Simulation summary

formula	symmetry	case	functional	ΔEf [eV per atom]
Sc6In2O	P-3m1, trigonal	-	DFT (r2SCAN)	-1.1
YBe2C4	Cmcm, orthorhombic	-	DFT (PBEsol)	0.3
Nb2PS	Pmm2	-	DFT (r2SCAN)	-1.1
La2ScAlO6	I4/m, tetragonal	-	DFT (r2SCAN)	-3.7
Sr5Cd3Sb3F7	P4/nmm, tetragonal	-	r2SCAN+rVV10	-2.7
PbHf2O6	Pbcn	-	DFT (r2SCAN)	-2.8
Tl2BeIn4F8	P-4n2, tetragonal	-	r2SCAN+rVV10	-2.2
Cr3N2	I4/mmm, tetragonal	ISPIN = 1	r2SCAN+rVV10	-0.3
Ba4N2Br	R-3m, rhombohedral	-	r2SCAN+rVV10	-1.1
Zr2Ta2NbAl15	P4/mmm	-	DFT (PBEsol)	-0.4
Zr2WRe3	P63/mmc	-	DFT (r2SCAN)	-0.3
TiNb2V9B8C4	Cmmm, orthorhombic	-	DFT (r2SCAN)	-0.8
Ba3ReN4F	Pnma, orthorhombic	ISPIN = 1	r2SCAN+rVV10	-1.6
La2H4Br	R-3m, rhombohedral	-	r2SCAN+rVV10	-1.0
Sb4As3	R-3m, rhombohedral	-	r2SCAN+rVV10	0.0
PbHfO4	P21212, orthorhombic	-	DFT (r2SCAN)	-2.4